First-principles data

reaction Ru(PhEt)(chd)* → Ru(chd)* + PhEt* on Ru(0001) precovered with 7.5 O per nm², 1.59 nm² cell, PhEt: ethylbenzene, chd: 1,3-cyclohexadiene
functional: r2SCAN+rVV10//rev-vdW-DF2
remark: the same calculation in rev-vdW-DF2 missed its lab check on clean surfaces' barriers
E_TS − E_IS, with the adsorbed reactant as initial state: 1.80 eV

amorphous In-Ga-Zn oxide (In:Ga:Zn = 3:1:1), Zn atom (bonded to 4 O; 3.32 Å from the defect) at an O vacancy with one H 2.1 Å away (charge -1; as H on metal; the missing O was bonded to 1 In and 3 Zn; the metals nearest to the vacant site are Zn at 1.6 Å, Zn at 1.9 Å, In at 2.0 Å, Zn at 2.7 Å and Zn at 3.3 Å)
functional: HSE06 on r2SCAN geometries
remark: such values missed their lab check; a learned potential made the glass; it may ionize in a larger cell; metals trap two of the electrons, and in HSE06 such forms are almost never as stable as charge +1
⁶⁷Zn NQCC (C_Q): -13.0 MHz

AlN (0001) face with adsorbed fluorine (F/top-layer Al atomic ratio = 0.75), C atom (bonded to H and 2 C; one of 3 alike) of intact adsorbed pyridine, coverage 1.00 per nm²
functional: PBEsol ΔSCF on r2SCAN+rVV10 geometries
remark: its lab check passed, but had no case like this; the slab has an unscreened polarization field; the slab's own field lowers the top's lines by roughly 0.55 eV against the substrate's; a bond of the surface opens
binding energy E_b of the carbon 1s level with respect to the vacuum level of the surface without adsorbates (calibrated to one measured line): 290.84 eV

Cl on O's site in amorphous Ga-Zn oxide (Ga:Zn = 1:5), at an O site originally bonded to Ga at 1.80 Å, Ga at 1.82 Å, Zn at 1.96 Å, Fermi level at the conduction band minimum, against ½Cl2 and ½O2
functional: HISS
remark: a learned potential made the glass; not checked against measurements; one site in one model; includes a lasting rearrangement of the glass
formation energy in charge state +1: 2.44 eV

nickel monoaluminide (Pm3̄m), randomly distributed substitutional In on Al sites, 6.1 per 100 lattice sites, or 12% of the Al sites
functional: PBEsol
calculated density: 6.58 g/cm3
(V − V_perfect)/V_perfect at equal number of lattice sites (uncertainty ≥ 0.5 pp): 4.3 %

diffusion of the pair of substitutional Al and a vacancy on Ti sites along the Σ11 (113)[1-10] symmetric tilt grain boundary in rock-salt TiN
functional: r2SCAN
remark: not checked against measurements; not relaxed in its magnetic state
ΔE_m ([11̄0]): 2.46 eV
lowest-direction migration energy relative to bulk: -1.35 eV
migration barrier in the easiest direction minus the bulk's, plus the segregation energy: -2.21 eV

O-decorated V_N near the interface between Si₃N₄ and the polar GaN surfaces, 1.2 Å into the amorphous Si3N4 from interface 1, the Ga face, (0001), of GaN against Si3N4
functional: HISS
remark: one site in one model; shallow levels aren't counted
stable charge from the valence band maximum to the conduction band minimum of GaN: 1 e

monolayer WSe₂, one impact of a neutral 25 eV Ar atom, incident along the normal, on a line that passes 0.51 Å from Se at the top and 1.48 Å from W 1.7 Å below the top, slab at 0 K, at the moment of the greatest force on the projectile
functional: PBEsol on r2SCAN geometries
remark: not checked against measurements; one trajectory, not a mean
system potential energy measured from that of the unperturbed target and the free projectile: 15.14 eV

aqueous silicon–hydrogen bond oxidation in the SiH(SiH₃)(OH)–H cluster model of Si with peracetic acid as the oxidizing agent, 3 further explicit waters, etchant at 1 mol/L, multistep oxidation
functional: r2SCAN-D4/SMD//B3LYP-D4
remark: this method missed its lab check; the change with temperature is unreliable
common logarithm of the transition-state theory (TST) rate per bond per second in 1 molar etchant at 80 °C: 2.0

titanium trialuminide (I4/mmm), freestanding 2.88-nm-thick (101)-oriented thin film, D022 structure, 33 atomic layers, both faces Al-terminated and cut 0.87 Å above the next Al layer
functional: RPBE on rescaled r2SCAN geometries
remark: not checked against measurements
per-atom excess energy E_exc vs. bulk (0 K, extra atoms vs. Al metal): 0.099 eV/atom
E_excess/A_nominal at 0 K (surplus atoms vs. metallic Al): 1.42 J/m2

dinickel silicide (Pnma), Co diffusion by exchange with a vacancy, on Ni's site, paired with a vacancy of Ni, axes b < a < c
functional: PBEsol on r2SCAN geometries
remark: not checked against measurements; activation energies built on it missed their lab check
migration barrier E_m (∥ [010]): 1.38 eV
upper estimate of the hopping barrier for two-dimensional migration within the (100) plane: 1.73 eV
upper bound on the migration barrier for three-dimensional diffusion: 2.02 eV
highest transition-state energy among the impurity hops, referenced to the ground-state impurity–vacancy complex: 1.38 eV

unpassivated GaAs(110) surface, etch step (*As)2(*AsBr)GaBr → the surface without it + GaBr(g) (GaBr leaving; once the site has reacted with 1 Br2), 1.35 nm² cell
functional: r2SCAN+rVV10
remark: not checked against measurements; a spin crossing wasn't calculated; a structure isn't fully relaxed; it's only for a move to another site; the saddle may be that of another motion
forward barrier height ΔE‡: 2.47 eV
activation energy of the reverse reaction starting from the adsorbed products: 0.94 eV